First-principles data

compound, symmetry, case, functional, remark, result
"hydroxylated α-cristobalite SiO2(101) (single silanols, 4.9 OH/nm²)", -, "O atom (in C2H6GaO3; bonded to 2 O) of the adsorbed product of the step O-GaMe2* + O3 → O-GaMe(CH2-OOOH)* (earlier: GaMe3 binds at O-H and loses Me as CH4), surface coverage 0.61 nm⁻²", r2SCAN on r2SCAN+rVV10 geometries, "the product may have lower forms; less sure, as electrons probably drifted into a level that the hole pulls down", "Bader charge on O in the core-hole state, including the charge of the hole 0.01 e; increase in the adsorbate's Bader electron population with the core hole (an overestimate of the charge transfer) 0.14"
monoclinic hafnium oxide, #14, "Au-on-Hf substitution, charge -1, atom: O with 1 Au at 1.96 Å and 2 Hf at 2.03 to 2.19 Å, 2.0 Å from the defect", DFT-r2SCAN, -, ground-state q_Bader(O) -1.11 e; shift in the QTAIM atomic charge of O from its value in the defect-free crystal 0.18 e
hydroxylated α-Al2O3(0001) surface with 15.3 bridging OH groups per nm², -, "surface O atom (bonded to H and Al, and to Al of the adsorbate; donating 2 H bonds to O; 0.2 Å above the adsorbate-free surface's top heavy atom) beside the adsorbed product of the step O-SiMe3* + AlMe3 → O-AlMe2* + SiMe4 (earlier: SiMe3(NMe2) binds at O-H and loses NMe2 as HNMe2), surface coverage 0.73 nm⁻²", r2SCAN on r2SCAN+rVV10 geometries, the product may have lower forms, "ground-state partial charge on O from Bader analysis -1.56 e; Bader charge on O in the core-hole state, including the charge of the hole -0.98 e"
InGaZnO4 (IGZO), #10, "complex of an O interstitial and an Al-on-Zn substitution, Ga and Zn ordered in rows, charge -1, on the O site with 2 Ga at 1.89 to 1.90 Å and 2 Zn at 1.99 to 2.34 Å, atom: O with 1 Al at 1.76 Å, 1 Ga at 1.79 Å and 1 Zn at 2.04 Å, part of the defect", DFT-r2SCAN, -, ground-state q_Bader(O) -1.40 e
gaseous isopropoxodimethylaluminium (AlMe2(OiPr)), -, "O atom (bonded to C and Al), free molecule", r2SCAN on r2SCAN+rVV10 geometries, -, "ground-state partial charge on O from Bader analysis -1.39 e; Bader charge on O in the core-hole state, including the charge of the hole -0.77 e"
"fluorinated hexagonal La2O3(0001), with 15.0 F per nm²", -, surface O atom (bonded to 3 La; 2.8 Å below the surface's top heavy atom; one of 2 alike), r2SCAN on r2SCAN+rVV10 geometries, "one of several forms of this termination; the surface is metastable, as it has a lower form; a little less sure, as it converged slowly", "Bader charge on O in the core-hole state, including the charge of the hole -0.84 e"
ordered Hf0.5Zr0.5O2, #7, "complex of a missing O atom and a missing O atom, polar orthorhombic phase, Hf and Zr in alternate (001) planes, charge +2, on the O site with 2 Hf at 2.04 to 2.13 Å and 1 Zr at 2.17 Å and the O site with 2 Hf at 2.12 to 2.24 Å and 2 Zr at 2.15 to 2.26 Å, atom: O with 2 Hf at 2.09 to 2.72 Å and 2 Zr at 2.12 to 2.30 Å, 2.3 Å from the defect", DFT-r2SCAN, the vacancy's electrons may be shared out unevenly, ground-state q_Bader(O) -1.37 e; shift in the QTAIM atomic charge of O from its value in the defect-free crystal -0.05 e
Mo(110) slab with a p(2×1) array of O adatoms in threefold-coordinated hollows (½ monolayer), -, "O atom (in C6H15O3Si; bonded to C and Si, and to Mo of the surface) of reacted Si(OEt)4 (split into C6H15O3Si (on Mo and O) and C2H5O (on Mo)), surface coverage 0.89 nm⁻²", r2SCAN on r2SCAN+rVV10 geometries, other products may be lower, "ground-state partial charge on O from Bader analysis -1.38 e; Bader charge on O in the core-hole state, including the charge of the hole -0.82 e; increase in the adsorbate's Bader electron population with the core hole (an overestimate of the charge transfer) 0.32"
H–Si(111) (one Si–H bond per top-layer atom), -, "O atom (bonded to Ru; one of 2 alike) of intact adsorbed RuO4, surface coverage 0.87 nm⁻²", r2SCAN on r2SCAN+rVV10 geometries, "at best metastable, as a reacted form is lower; a bond of the surface opens", ground-state partial charge on O from Bader analysis -0.61 e
"hydroxylated monoclinic (-111) ZrO2 with surface densities of 2.3 × 10¹⁴ cm⁻² terminal OH, 2.3 × 10¹⁴ cm⁻² bridging OH and 2.3 × 10¹⁴ cm⁻² H2O", -, surface O atom (bonded to 3 Zr; 1.7 Å below the surface's top heavy atom; one of 6 alike), r2SCAN on r2SCAN+rVV10 geometries, -, "ground-state partial charge on O from Bader analysis -1.34 e; Bader charge on O in the core-hole state, including the charge of the hole -0.82 e; initial-state ΔBE(O 1s) range across like atoms (max − min) 0.27 eV"